According to rev-vdW-DF2, TiTa (110) [Pm3̄m, No. 221] (4.6 Å film) has a near-Fermi-level density of states (DOS, window half-width ≈ 0.2 eV) of 1.535 states/eV per atom.
According to DFT-PBE, NiMoSi (110) [F4̄3m, No. 216] (7.9 Å film) has a near-Fermi-level density of states (DOS, window half-width ≈ 0.2 eV) of 1.078 states/eV per atom, a spin polarization P close to the Fermi level of 32.27 % and a largest local spin magnetic moment μ_spin of 0.748 μ_B.
According to r2SCAN+rVV10, Ru (0001) (8.6 Å film) has a near-Fermi-level density of states (DOS, window half-width ≈ 0.2 eV) of 1.162 states/eV per atom.
According to DFT (LDA), a nanosheet of Sn₂TiSe₆ [C2/m, No. 12] (2 layers) has a near-Fermi-level density of states (DOS, window half-width ≈ 0.2 eV) of 0.271 states/eV per atom.
At the DFT-PBEsol level, Li₂Ca (100) [I4/mmm, No. 139] (13.3 Å film) shows a near-Fermi-level density of states (DOS, window half-width ≈ 0.2 eV) of 0.809 states/eV per atom.
At the DFT-PBE level, Al₅In₂ (100) [C2/m, No. 12] (13.4 Å film) (remark: doubtful) shows a near-Fermi-level density of states (DOS, window half-width ≈ 0.2 eV) of 0.422 states/eV per atom.
According to PW91, epsilon-TaN (101̄0) [P6̄2m, No. 189] (6.0 Å film) has a near-Fermi-level density of states (DOS, window half-width ≈ 0.2 eV) of 0.524 states/eV per atom.
According to rVV10, FeB-type TiSi (100) (16.1 Å film) has a near-Fermi-level density of states (DOS, window half-width ≈ 0.2 eV) of 0.519 states/eV per atom.
According to DFT-PBE, a (11-20) film of LiSn2As2 (about 8 Å thick, with Ga for the outermost Sn) has a near-Fermi-level density of states (DOS, window half-width ≈ 0.2 eV) of 0.275 states/eV per atom.
At the DFT-PBE level, ZrCo₂Si₂ (100) [I4/mmm, No. 139] (3.7 Å film) shows a near-Fermi-level density of states (DOS, window half-width ≈ 0.2 eV) of 0.947 states/eV per atom.
At the DFT (LDA) level, a (010) surface slab of Al₂Ti (about 12 Å thick, with Si for the outermost Al) shows a near-Fermi-level density of states (DOS, window half-width ≈ 0.2 eV) of 0.568 states/eV per atom.
According to PBE+D3(BJ), Cu (001) (3.6 Å film) has a near-Fermi-level density of states (DOS, window half-width ≈ 0.2 eV) of 0.347 states/eV per atom.